First-principles data

We ran PBEsol on the (11-20) surface of CdHgZn3S5 (R3m) (3.9 Å film) and found that its ionisation energy is 5.99 eV. We ran LDA on the (10-10) surface of MgYGa (P-62m) (6.2 Å film) and found that its E$_{vac}$ − E$_{F}$ is 3.24 eV. We ran PBE on a ScGaO$_{3}$(1 0 0) slab (C2/m) (6.3 Å thick film) and found that its ionisation energy is 6.67 eV. When a β-germanium(IV) nitride(0001) slab (4.6 Å thick film) is calculated with HSE06@PBE, the calculated VBM–CBM gap is 1.54 eV. When a neutral copper-on-silver antisite defect (Cu$_{Ag}$) (site 3 of 3) in CuAg$_{7}$O$_{4}$ (R$\bar{3}$m) (24 atoms per supercell, pure elements as reference) is calculated with PET-OMat-S (machine-learned potential), the E$_{form}$ is -0.59 eV. We ran GLLB-SC on a film with its surfaces parallel to the (0001) planes of SrCd$_{2}$P$_{2}$ (film thickness ~15 Å, plane indexed on the ordered lattice, Zn replacing the outermost Cd atoms) and found that its calculated VBM–CBM gap is 1.11 eV. We ran PET-OMAD-S (machine-learned potential) on the (11-20) surface of Nb2CN (P-6m2) (4.5 Å film) and found that its surface energy γ is 2.75 J/m^2. We ran PBE on face-centered cubic ruthenium metal and found that its DOS within ~0.2 eV of E$_{F}$ is 1.116 states/eV per atom and its mean magnitude of the group velocity on the Fermi surface is 6.646 10⁵ m/s. When a neutral Ni vacancy in Ru2CoNiAl4 (R-3m) (32-atom cell) is calculated with PBEsol, the DOS within ~0.4 eV of E$_{F}$ is 0.330 states/eV per atom. We ran WC on a SnGeSi$_{4}$(0 1 0) slab (Cm) (6.0 Å film with H-terminated surfaces) and found that its EA is 3.34 eV. When a neutral tin-on-lead antisite defect (Sn$_{Pb}$) (next to 4 S and 2 Se) in ordered PbSn$_{2}$S$_{1.5}$Se$_{1.5}$ (Pm) (24-site supercell) is calculated with PBEsol, the average outward breathing displacement of the defect's nearest neighbours is -0.051 Å and the maximum host-atom displacement is 0.103 Å. We ran r2SCAN on a PbZnS$_{2}$(11$\bar{2}$0) slab (R3m) (3.9 Å thick film) and found that its calculated VBM–CBM gap is 2.27 eV. When Ir$_{2}$PtPd$_{2}$Ni$_{3}$Si$_{4}$ (Pm) is calculated with PBE, the calculated VBM–CBM gap is 0.00 eV. We ran PBE+D3(BJ) on the neutral tungsten vacancy (V$_{W}$) (next to 3 S and 3 Se) in ordered WS$_{0.5}$Se$_{1.5}$ (P3m1) (24-site supercell) and found that its average outward breathing displacement of the defect's nearest neighbours is -0.015 Å and its maximum host-atom displacement is 0.119 Å. We ran revPBE on a wurtzite boron nitride(10$\bar{1}$0) slab (11.0 Å thick film) and found that its EA is 2.39 eV. In experiments on BN (cubic, F-43m), the electron affinity is -0.3 eV. We ran SevenNet-0 (machine-learned potential) on Ba$_{2}$CoCuO$_{6}$ (P$\bar{3}$m1) and found that its Hill-averaged shear modulus G$_{H}$ is 20.78 GPa, its Hill-averaged Young's modulus is 56.67 GPa, its highest Γ-point phonon frequency of the simulation cell is 549.9 cm⁻¹, its ν (Hill average) is 0.363, its longitudinal wave velocity of the polycrystalline aggregate is 4.066 km/s and its transverse sound velocity v$_{t}$ of the polycrystalline aggregate is 1.884 km/s. We ran PBEsol on MgZn$_{2}$Cd$_{3}$O$_{6}$ (Cm) and found that its harmonic mean of the directional hole effective masses is 0.312 m_0 and its formation energy referenced to the P31m phases of MgZn$_{5}$O$_{6}$ and MgCd$_{5}$O$_{6}$ is 3.561 meV/atom. We ran SCAN on Ti$_{2}$CN (Imm2) (remark: doubtful) and found that its DOS within ~0.4 eV of E$_{F}$ is 0.553 states/eV per atom. When YScAl$_{4}$N$_{6}$ (Pm) is calculated with PBE, the m$_{e}$* is 0.33 m_0. When SrGeMoO$_{6}$ (P312) is calculated with PET-OMat-S (machine-learned potential) (remark: without LO-TO splitting), the ω$_{max}$(Γ) is 730 cm⁻¹. We ran PET-MAD-S 1.6 (machine-learned potential) on ordered Cd$_{0.8}$Hg$_{0.2}$S$_{0.2}$Te$_{0.8}$ (Imm2) and found that its bulk modulus is 40 GPa. We ran PBEsol on In substituting for Al (next to 12 Al) in CuAl3 (P4/mmm) (1 in 24) and found that its ΔE$_{sub}$ is 0.65 eV. When the neutral nitrogen vacancy (V$_{N}$) in delta′-niobium mononitride (36-site supercell) is calculated with LDA, the DOS within ~0.4 eV of E$_{F}$ is 0.296 states/eV per atom. We ran AM05 on the (110) surface of LuScP2 (P4/mmm) (5.4 Å film) (remark: doubtful) and found that its E$_{vac}$ − E$_{F}$ is 3.88 eV.